Calculated properties

* amorphous In-Ga mixed oxide with a molar In-to-Ga ratio of 1:2, O atom (bonded to 2 In and 2 Ga; 2.48 Å from the defect) at an O vacancy holding one H (charge -1; as H on metal; the missing O was bonded to 1 In and 2 Ga; nearest metals Ga at 1.5 Å, In at 1.6 Å, Ga at 2.3 Å, Ga at 3.3 Å and In at 3.4 Å): r²SCAN (remark: such values missed their lab check; a learned potential made the glass; metals trap two of the electrons, and in HSE06 such forms are almost never as stable as charge +1) C_Q(¹⁷O) -1.72 MHz, EFG asymmetry parameter η 0.25
* silicon carbide (SiC) (P6₃mc), interstitial sodium at the (0001) quadruple Shockley stacking fault, (4,4) in Zhdanov notation,, 4H polytype, Zhdanov notation read towards the Si face, charge state +1: HSE06 on r2SCAN geometries (VASP) (remark: not checked against measurements; uncertain by about 0.01 eV from the potential step across the fault) ΔE_seg, lowest-energy site close to the fault middle, measured from the energetically favoured side of the polar fault, negative when bound 0.126 eV
* free-standing SnO₂ in the rutile structure (P42/mnm, (110) slab, thickness = 4 cation layers), each face: 1 O sites substituted by 2 Cl per site, 2×1 cell, 43 Å²: r2SCAN+rVV10 (remark: not checked against measurements) cation layer 1–2 spacing (surface layer = 1, avg. of both sides) 3.373 Å, cation layer 2–3 spacing (surface layer = 1, avg. of both sides) 3.362 Å
* amorphous Ga-Zn oxide (Ga:Zn = 1:1), Ga atom (with a share of the trapped electrons; neighbours O at 1.84 and 1.84 Å; H at 1.79 Å; nearest metal Ga at 2.31 Å; 1.44 Å from the defect) at an O vacancy holding one H (charge -1; as H on metal; the missing O was bonded to 2 Ga and 1 Zn; nearest metals Ga at 1.4 Å, Ga at 2.0 Å, Zn at 2.0 Å, Ga at 3.3 Å and Ga at 3.5 Å): r²SCAN (remark: such values missed their lab check; a learned potential made the glass; metals trap two of the electrons; includes a lasting rearrangement of the glass; the sign means little, as η is near 1) C_Q (e²qQ/h) of ⁷¹Ga 32.9 MHz, EFG asymmetry parameter η 0.96
* atomic C on the N-terminated ε-TaN(10-11) surface, 1.2 C atoms/nm², most stable site: BEEF-vdW on rescaled rev-vdW-DF2 geometries (remark: the same calculation in rev-vdW-DF2 missed its lab check on pure metals) reaction energy ΔE for CH₄(g) + * → C* + 2 H₂(g) (negative if exothermic) 1.81 eV
* α-cristobalite SiO₂(101) slab with single (Q3) silanols at a coverage of 4.9 nm⁻², O atom (in C7H9MgO3; bonded to 2 O) of the adsorbed product of the step O-Mg(EtCp)* + O3 → O-Mg(EtCpO3)* (earlier: Mg(EtCp)2 binds at O-H and loses EtCp as EtCpH), coverage = 0.61/nm2: r2SCAN ΔSCF on r2SCAN+rVV10 geometries (remark: its lab check passed, but had no case like this; the product may have lower forms; less sure, as electrons probably drifted into a level that the hole pulls down) O 1s binding energy (referenced to the vacuum level of the adsorbate-free surface, calibrated to one measured line) 538.90 eV, ΔBE(O 1s) vs. the substrate peak 0.93 eV, relaxation contribution to the O 1s chemical shift with respect to the substrate peak -0.76 eV
* hydroxylated m-HfO₂(-111) slab with 2.3 singly coordinated and 2.3 bridge-bonded OH groups per nm² of surface, C atom (bonded to 3 H and C; one of 3 alike) of intact adsorbed tBuNH2, coverage = 0.76/nm2: PBEsol ΔSCF on r2SCAN+rVV10 geometries (remark: not checked against measurements) core-level C 1s binding-energy shift (relative to C bonded to 3 H and C in gaseous tBuNH2) -0.24 eV
* bare W(110), Cl atom (in BCl2; bonded to B, and to W of the surface) of the adsorbed product of the step BCl3 → BCl2* + Cl*, coverage 0.88 per nm²: RPBE ΔSCF on r2SCAN+rVV10 geometries (remark: its lab check passed, but had no case like this; the product may have lower forms) Cl 2p3/2 binding energy (referenced to the Fermi level, calibrated to one measured line) 199.24 eV
* Al₄Sb₃As (P-43m), point defect F_Sb, alloy with an ordered atomic arrangement: G0W0@r2SCAN + r2SCAN+rVV10 relaxation energies (remark: spin-orbit coupling matters here, and is left out; a charge may not be stable; not converged with the cell's size; not checked against measurements) transition level (0/2-) above Ev 1.50 eV
* cubic indium oxide, nearest-neighbor Mg_In–N_O pair, charge +2, spin 1, on the In site with 6 O at a mean 2.19 Å, about C1 symmetry, nucleus: In with 5 O at 2.07 to 2.19 Å, 3.07 Å from the atom with the most spin: HSE06 (remark: the isotropic part lacks core polarization) ¹¹⁵In isotropic hyperfine constant -9.76 MHz, anisotropic ¹¹⁵In hyperfine interaction constant b (A∥ = a + 2b) 0.58 MHz
* amorphous Ga-Zn mixed oxide with a molar Ga-to-Zn ratio of 5:1, O atom (bonded to 3 Ga; 3.70 Å from the defect) at an O vacancy holding two H (charge 0; as two H on metals; the missing O was bonded to 2 Ga and 1 Zn; nearest metals Ga at 1.7 Å, Ga at 1.9 Å, Zn at 2.0 Å, Ga at 3.0 Å and Ga at 3.2 Å): LAK on r2SCAN geometries (remark: such values missed their lab check; a learned potential made the glass) C_Q(¹⁷O) 5.37 MHz
* amorphous oxide with a metal composition of In:Ga:Zn = 2:1:1, In atom (neighbours O at 2.12, 2.13, 2.17, 2.17, 2.19 and 2.61 Å; nearest metal Ga at 3.04 Å; 4.5 Å from the defect) at an O vacancy with one H 2.0 Å away (charge 0; as H on metal; the missing O was bonded to 1 In, 1 Ga and 1 Zn; the metals nearest to the vacant site are Ga at 1.7 Å, In at 2.3 Å, Zn at 2.6 Å, Zn at 2.9 Å and Ga at 3.4 Å): LAK on r2SCAN geometries (remark: a learned potential made the glass; this form is never the stable one in HSE06) spin-up minus spin-down s-electron count in the atomic PAW sphere 0.001 electrons, l = 1 projected spin population in the atom's PAW augmentation sphere 0.000 electrons, local d spin magnetization in the PAW sphere 0.000 electrons
* IGZO (InGaZnO₄) (P2/m), nearest-neighbor Ga_Zn–Zn_Ga pair, ordered-cation model, N↑ − N↓ equivalent to 1 μB at q = +1 and 0 μB at q = 0, q = 0 not in its lowest-energy configuration but a metastable one: DD-r2SCAN mass-weighted structural difference ΔQ = (Σ mi ΔR_i²)^½ between charge states +1 and 0 3.06 amu^½ Å, ΔR_max between charge states +1 and 0 0.17 Å
* hexagonal lanthanum oxide, point defect Ge_La, charge 0, spin 1/2, about C3v symmetry, nucleus: La with 7 O at 2.36 to 2.76 Å, 3.91 Å from the atom with the most spin, mean of 6 alike: r2SCAN on HSE06 geometries (remark: this charge is never the stable one) spin density integrated over the atom's Voronoi cell 0.005 electrons
* oxidation of the Si-Si bond in the silicon cluster model SiH(SiH₃)₂-SiH₃ by H₂O₂ in aqueous solution, 1 M etchant plus 2 more explicit water molecules, one-step oxidation channel, not the lowest channel identified: r2SCAN-D4/SMD//B3LYP-D4 (remark: this method missed its lab check) overall free-energy barrier ΔG‡ (25 °C, largest climb from the reactants or any earlier minimum) 92.4 kJ/mol
* (2×1)-reconstructed Si₀.₅Ge₀.₅(001) surface terminated with hydrogen except at the reaction site, band of the antisymmetric Ge-H stretch of GeH3 bonded to Si (4 modes per cell) at the reacting site after the step Ge2H6(g) → GeH3* + GeH3* (at the two atoms of one dimer (bare Si and bare Si)), 2.5 nm² per periodic cell: PBEsol (remark: not checked against measurements; the product may have lower forms; rough, from few k-points) per-cell infrared absorption intensity summed over x and y in the surface plane 550 km/mol
* zincblende zinc selenide (F-43m), point defect Pb_Zn: DD-RSH-CAM (remark: a further charge may be stable) highest stable defect charge state 2 e, minimum stable charge state 0.00 e
* cyclo[CH(O)CHCHCHCH]* → CHCHCHCHCHO* on Pt(111): rev-vdW-DF2 carbon–carbon distance in the transition structure (bond being broken) 2.18 Å, absolute value of the transition-state imaginary frequency, frozen slab 417 cm-1, q_ads(TS), net Bader charge -0.18 e, zero-point vibrational energy correction to the forward reaction barrier -0.09 eV
* otherwise hydrogen-saturated 2×1 silicon (001) surface, band of the umbrella of GeH3 bonded to Si (mixed with the umbrella of GeH3 bonded to Ge; one mode per cell) at the reacting site after the step Ge2H6(g) → GeH3* + GeH3* (at the two atoms of one dimer (bare Si and bare Ge)), 2.4 nm² per periodic cell: r2SCAN+rVV10 (remark: the product may have lower forms) harmonic wavenumber 781 cm-1, vibrational wavenumber in the harmonic approximation with hydrogen exchanged for deuterium 560 cm-1
* titanium carbide (TiC) (Fm-3m), vacancy-assisted lithium migration, replacing titanium, with a titanium-site vacancy as its partner: r²SCAN Bader charge of Li in the lowest-energy configuration 0.86 e, μ(Li) in the lowest-energy state 0 μ_B, relaxation volume in the lowest-energy state -0.2 Å^3, shortest Li-C distance in the lowest-energy state 2.13 Å
* reaction Ni(EtCp)2* → Ni(EtCp)* + (EtCp)* on Ni/Si-terminated NiSi(111) precovered with 1.3 (EtCp) per nm², slab cell with a surface area of 1.54 nm²: optB88-vdW//rev-vdW-DF2 (remark: this method puts whole depositions too far uphill) ΔE_rxn (species adsorbed separately) -2.36 eV
* oxidation of the Ge–Si bond in the SiGe cluster model GeH(SiH₃)(OH)-SiH₃ by ClO⁻ in water, 1 M etchant, +3 explicit H2O, multi-step oxidation: r2SCAN-D4/SMD//B3LYP-D4 (remark: this method missed its lab check; only the oxidant's O transfer was searched, and its Cl transfer may be much faster; ωB97M-V's barriers for Ge and SiGe are far above those from measured etch rates) overall free-energy barrier ΔG‡ (25 °C, largest climb from the reactants or any earlier minimum) 35.6 kJ/mol, log10 of the per-bond transition state theory rate in s⁻¹ at 25 °C in 1 M etchant 6.6
* polar orthorhombic (Pca21) HfO₂ with La on 3.12% of the cation sites and V on 3.12% of the cation sites, stress-free, Hf₃₀LaVO₆₄ SQS supercell, one configuration: PBEsol (remark: not checked against measurements) lattice constant a 5.259 Å, unit-cell parameter b 5.031 Å, c-axis lattice parameter 5.060 Å
* amorphous Ga-Zn mixed oxide with a molar Ga-to-Zn ratio of 2:1, Ga atom (bonded to 4 O; 3.70 Å from the defect) at an O vacancy holding one H (charge -1; as H on metal; the missing O was bonded to 3 Ga; nearest metals Ga at 1.5 Å, Ga at 1.7 Å, Ga at 2.1 Å, Zn at 3.6 Å and Ga at 3.6 Å): r²SCAN (remark: such values missed their lab check; a learned potential made the glass; metals trap two of the electrons) C_Q (e²qQ/h) of ⁷¹Ga -22.7 MHz, EFG asymmetry parameter η 0.51